DFT results

Calculations on the cleavage of the Sn–O bond by H2O2 (O–O bond retained) in water for the SnF3-OSn(OH)3 cluster model of SnO2 (plus 3 explicit H2O, etchant conc. 1 M, route beginning with attachment of the incoming group to the metal) with ωB97M-V/C-PCM//B3LYP-D4 (remark: this method missed its lab check; the metal has fewer neighbors than in many solids, so may react far more easily than its film; the metal may hold too few waters; ωB97M-V's barriers on metals are below measured ones; forms with a further bridge, which can be much lower, were left out) yield a Gibbs energy barrier at 25 °C (largest rise from the reactants or any minimum reached first, even off the path) of 64.2 kJ/mol and a log10 of the Eyring rate per bond in s⁻¹ (25 °C, 1 mol/L of etchant) of 1.6. With BEEF-vdW on rev-vdW-DF2 geometries, we obtain for an ordered monolayer of the amine C8H19N (R-NH2 → RNH2*, R = octyl) on bare GaN(10-10) (4.06 molecules per nm², 2 per cell) (remark: not checked against measurements; protons moved, so the layer isn't quite the equation's product) a reaction energy per molecule (from the uncoated surface and the gas, negative if favourable) of -2.06 eV. With r2SCAN with semicore states, we obtain for a Zn atom (bonded to 4 O at 1.92 to 2.05 Å) in amorphous In-Ga-Zn-O (In:Ga:Zn = 2:1:3) (pristine, quenched model 6) (remark: such values missed their lab check; a learned potential made the glass) a quadrupole coupling C_Q of ⁶⁷Zn of 14.9 MHz. With HISS + transition-state theory with r2SCAN prefactors, we obtain for oxygen vacancy in amorphous InGaZnO4 (cooling rate 270 K/ps) (number of atoms: 168, sample index: 2) (remark: a learned potential made the glass; not checked against measurements; corrected for the glass's own relaxation) a log10 of the defect's diffusivity in cm²/s (at 100 °C, Fermi level at the conduction band minimum, with trapping at charge 0) of -27.4 and a log10 of the defect's diffusivity in cm²/s (at 200 °C, Fermi level at the conduction band minimum, with trapping at charge 0) of -21.5. Calculations on Al transport along the coincidence interface of Ru(0001) with TiN(111), N-terminated (16:13 supercell match, relative rotation 13.9°, with the strain (0.3% and 0.3%) applied to TiN) with DFT-PBEsol (remark: the same calculation in r2SCAN missed its lab check; an idealized interface) yield a migration barrier of the pair of substitutional Al and a vacancy on Ru sites (along [2-1-10]) of 2.64 eV and a migration barrier of the pair of substitutional Al and a vacancy on Ru sites (along [01-10]) of 2.64 eV. Calculations on the reaction Si-H* + SiH3(NMe2) → Si-SiH3* + HNMe2 (ligand exchange on a hydrogen-ended surface) on Si(100)-2×1 slab with the dangling bond of every dimer atom saturated by one H (computational cell spanning 1.18 nm^2) with transition-state theory on HSE06-D3(BJ)//r2SCAN+rVV10 with a ωB97M-V cluster correction (remark: not checked against measurements) yield a log10 of the rate constant of crossing the barrier in s⁻¹ (from the adsorbed state, 300 °C) of 1.7 and a log10 of the rate constant of crossing the barrier in s⁻¹ (from the adsorbed state, 400 °C) of 3.2. Calculations on a C atom (bonded to O and 2 C) of intact adsorbed hexafluoroacetylacetone (enol) on clean (100) surface of MgO (areal coverage of 0.71 per square nanometer) with r2SCAN on r2SCAN+rVV10 geometries (remark: at best metastable, as a reacted form is lower; a bond of the surface opens; less sure, as electrons probably drifted into a level that the hole pulls down) yield a Bader charge of C (with the core hole, counting its charge) of -0.37 e and an adsorbate's gain of Bader electrons with the core hole (which overstates the charge transfer) of 0.21. With PBEsol on HSE06 geometries, we obtain for an O vacancy (charge 0; 0.2 Å into the amorphous SiO2 from the interface; nearest its centre are Si at 1.4 Å, Si at 1.4 Å and O at 2.1 Å) in a stack of SiO2-on-Si3N4 structure (remark: atoms' shifts narrowly missed their lab check; one small model of the interface) an initial-state O 1s binding-energy shift caused by the defect (one atom 2.7 Å from the defect's centre) of 0.06 eV, an initial-state N 1s binding-energy shift caused by the defect (mean over 2 atoms 2.8 Å from the defect's centre) of -0.17 eV, an initial-state Si 2p binding-energy shift caused by the defect (one atom 2.8 Å from the defect's centre) of -0.04 eV, an initial-state O 1s binding-energy shift caused by the defect (one atom 3.1 Å from the defect's centre) of 0.14 eV, an initial-state Si 2p binding-energy shift caused by the defect (mean over 2 atoms 3.2 Å from the defect's centre) of -0.06 eV and an initial-state O 1s binding-energy shift caused by the defect (one atom 3.2 Å from the defect's centre) of -0.02 eV. Calculations on F on O's site next to La on Hf's site in HfZrO4 [Pc] (polar orthorhombic phase, Hf and Zr in alternate (001) planes, charge -1, spin 1/2, on the O site with 1 Hf and 2 Zr at a mean 2.11 Å, about C1 symmetry, nucleus: La with 7 O at 2.21 to 2.82 Å and 1 F at 2.44 Å, part of the defect, 3.83 Å from the atom with the most spin) with r2SCAN on HSE06 geometries yield a net spin on the atom (in its Voronoi cell) of 0.004 electrons. Calculations on a substitutional Pd impurity at the Sn site in rutile O2Sn [P4_2/mnm] (charge +1, spin 1/2, about C2v symmetry, nucleus: O with 1 Pd at 1.95 Å and 2 Sn at 2.10 Å, 3.9 Å from the atom with the most spin) with PBEsol on HSE06 geometries yield an isotropic ¹⁷O hyperfine coupling a of -3.48 MHz, an axial ¹⁷O hyperfine coupling b (A∥ = a + 2b) of -20.7 MHz and a net spin on the atom (in its Voronoi cell) of 0.131 electrons. Calculations on rutile GeO2 (P42/mnm) with Ta/(Ta+Ge) = 4.17% (1.5×10²¹ cm⁻³) (neutral dopants arranged periodically, fixed undoped r2SCAN cell, without spin-orbit interaction) with TASK on r2SCAN geometries (remark: not checked against measurements) yield a shift on doping of the lowest level into which the conduction band edge splits (majority spin) of -0.013 eV, a spectral weight of the lowest level into which the conduction band edge splits (majority spin) of 7 %, a shift on doping of the second-lowest level into which the conduction band edge splits (majority spin) of 0.188 eV and a spectral weight of the second-lowest level into which the conduction band edge splits (majority spin) of 87 %. Calculations on a complex of a B vacancy defect and N on the B site in h-BN [P6_3/mmc] (at the measured lattice, charge -2, spin 1/2, about C1 symmetry, nucleus: N with 3 N at 1.29 to 1.42 Å, part of the defect and with the most spin) with DD-PBE0 on HSE06 geometries yield an isotropic ¹⁴N hyperfine coupling a of 33.5 MHz, an axial ¹⁴N hyperfine coupling b (A∥ = a + 2b) of 26.5 MHz, a quadrupole coupling eQVzz/h of ¹⁴N of -6.05 MHz and a net spin on the atom (in its Voronoi cell) of 0.387 electrons. Calculations on an O atom (neighbours Ga at 1.87 Å (which has 4 O), In at 2.15 Å (5 O), In at 2.18 Å (6 O); 2.6 Å from the defect) at an O vacancy (charge +2; the missing O was bonded to 1 In and 2 Ga; nearest metals Ga at 2.2 Å, In at 2.3 Å, Ga at 2.4 Å, Ga at 3.4 Å and Zn at 3.5 Å) in amorphous In-Ga-Zn-O (In:Ga:Zn = 2:3:1) with r2SCAN with a full core hole (remark: such values missed their lab check; a learned potential made the glass) yield a shift of the onset of the O K-edge absorption (relative to the same atom without the defect) of 0.14 eV and a shift of the centroid of the O K-edge absorption (relative to the same atom without the defect) of -0.29 eV. Calculations on a substitutional Tc impurity at the In site in bixbyite In2O3 [Ia-3] (6-fold O-coordinated In site, mean distance 2.19 Å, total magnetic moment 1 μB for q = +3 and 2 μB for q = +2) with hybrid DFT (HSE06) (remark: the host also self-traps holes; such barriers missed their lab check, and real ones can be far lower) yield a classical capture barrier from the configuration-coordinate curves (hole capture at charge +2) of 0.01 eV and a Marcus capture barrier (hole capture at charge +2) of 0.01 eV. Calculations on an In atom (bonded to 5 O; 3.63 Å from the defect) at an O vacancy holding two H (charge +2; as one H on metal and a hydroxyl; the missing O was bonded to 1 In and 2 Ga; nearest metals Ga at 2.0 Å, Ga at 2.1 Å, In at 2.4 Å, In at 3.0 Å and Ga at 3.7 Å) in amorphous ternary oxide containing indium and gallium in a mole ratio of 2 to 1 with HSE06 on r2SCAN geometries (remark: such values missed their lab check, which had only other elements; a learned potential made the glass) yield a quadrupole coupling C_Q of ¹¹⁵In of -175 MHz. Calculations on a Si dangling bond bonded to two Si atoms and one O atom near the SiO2/strained Si0.75Ge0.25(001) interface, Si0.75Ge0.25 at the in-plane lattice constant of Si (0.7 Å into the Si0.75Ge0.25 from interface 2, total charge -1, reaction: Si-H → bare Si + H in a nearby bond) with DFT (r2SCAN) (remark: one path at one site in one model; more than one step, with one saddle converged; the products have a lower arrangement; only H's modes are counted, with one too many at the saddle; the same calculation in HSE06 missed its lab check) yield a zero-point correction to the forward barrier (with hydrogen) of -0.019 eV, a zero-point correction to the forward barrier (with deuterium) of -0.013 eV, a zero-point correction to the reverse barrier (with hydrogen) of -0.005 eV, a zero-point correction to the reverse barrier (with deuterium) of -0.004 eV, a zero-point correction to the reaction energy (with hydrogen) of -0.013 eV and a zero-point correction to the reaction energy (with deuterium) of -0.009 eV. Calculations on an O atom (bonded to 4 Zn; 2.79 Å from the defect) at an O vacancy holding one H (charge +1; as H on metal; the missing O was bonded to 2 In and 2 Zn; nearest metals In at 1.8 Å, In at 2.1 Å, Zn at 2.4 Å, Zn at 2.7 Å and Zn at 2.9 Å) in amorphous In-Ga-Zn-O (In:Ga:Zn = 5:1:6) with DFT (r2SCAN) (remark: not checked against measurements; a learned potential made the glass; includes a lasting rearrangement of the glass; without the cell's charged background, about 0.2 eV higher per unit of positive charge; with the core hole its sign may differ) yield an initial-state O 1s binding-energy shift (relative to its element's mean in the defect-free film) of -0.27 eV and an initial-state O 1s binding-energy shift (relative to the same atom without the defect) of 0.11 eV. Calculations on wurtzite-type Zn0.67Mg0.33O containing La at 4.17% of cation sites and charge-balancing cation vacancies at 2.08% of cation sites (unstressed, one Zn29Mg16La2O48 SQS, uniform polarity inversion across the flat-layer hexagonal state) with r2SCAN+rVV10 yield a mean travel of the anions relative to the cations of 1.091 Å and an effective charge of an anion over its travel of -2.01 e. With DFT (r2SCAN), we obtain for Al on Si's site near the interface of pseudomorphic Si0.75Ge0.25 on Si(001) (2.0 Å into the Si from interface 1, at a site bonded to 4 Si) (remark: one site in one model; shallow levels aren't counted) a stable charge across the gap of Si0.75Ge0.25 of -1 e. Calculations on an O atom (bonded to 2 Ga and 1 Zn; 2.65 Å from the defect) at interstitial H (charge -1; as a hydroxyl; nearest metals Zn at 2.5 Å, Ga at 2.5 Å, Zn at 2.6 Å, Ga at 2.8 Å and Ga at 3.0 Å) in amorphous ternary oxide containing gallium and zinc in a mole ratio of 5 to 1 with DFT (r2SCAN) (remark: not checked against measurements; a learned potential made the glass; metals trap two of the electrons; without the cell's charged background, about 0.2 eV higher per unit of positive charge; with the core hole its sign may differ) yield an initial-state O 1s binding-energy shift (relative to its element's mean in the defect-free film) of 0.19 eV and an initial-state O 1s binding-energy shift (relative to the same atom without the defect) of -0.19 eV. Calculations on an O atom (neighbours Ga at 1.85 Å (which has 4 O), Zn at 1.92 Å (4 O), Zn at 2.02 Å (4 O)) in amorphous ternary oxide containing gallium and zinc in a mole ratio of 1 to 1 (quenched sample no. 5, free of defects, convolved with a 1 eV broadening function, energies calibrated on the observed peak of ZnO) with r2SCAN with half a core hole (remark: not checked against measurements; a learned potential made the glass) yield a peak cross-section of the O K-edge absorption (1st of 3 peaks) of 0.78 Mb, a peak cross-section of the O K-edge absorption (2nd of 3 peaks) of 1.41 Mb and a peak cross-section of the O K-edge absorption (3rd of 3 peaks) of 0.45 Mb. Calculations on the recoil ejection of O from the surface of initially clean Al(111) with 7.3 O atoms added per nm² (O recoil perpendicular to and away from the surface, outermost site, 3 O–Al surface bonds, cell area 0.83 nm², 0 K) with r2SCAN molecular dynamics (remark: not checked against measurements) yield an outward kinetic energy left to the O once it has escaped (estimated after a recoil of 10.56 eV) of 0.37 eV, an outward kinetic energy left to the O once it has escaped (estimated after a recoil of 10.98 eV) of 1.17 eV and an outward kinetic energy left to the O once it has escaped (estimated after a recoil of 11.88 eV) of 2.42 eV. With RPBE//r2SCAN+rVV10, we obtain for the reaction O(surface) + 2 HBr(g) → 2 Br(surface) + H2O(g) on initially bare rutile TiO2(110), after replacing 5.2 O per nm² by 2 Br each (1.15 nm² cell) (remark: not checked against measurements; a rebuilt layer, which a real surface needn't reach; sensitive to the slab's thickness) a mean reaction energy (from zero up to this coverage) of 0.14 eV and a mean reaction energy (from 3.5 per nm² up to this coverage) of 0.15 eV. Calculations on the Fe2(CO)6(Se2) crystal (crystal of discrete molecules packed in P-1, 2 f.u. in the primitive cell) with r2SCAN-D4//rev-vdW-DF2 (remark: the same calculation in rev-vdW-DF2 missed its lab check on differences between like compounds; melting and decomposition are ignored; this method overstates metal-organics' vapor pressures, on average over tenfold) yield a log10 of the vapor pressure in Pa (0 °C) of -0.2, a log10 of the vapor pressure in Pa (25 °C) of 1.2, a log10 of the vapor pressure in Pa (50 °C) of 2.3, a log10 of the vapor pressure in Pa (100 °C) of 4.2 and a sublimation temperature at a vapor pressure of 1 Torr of 318 K.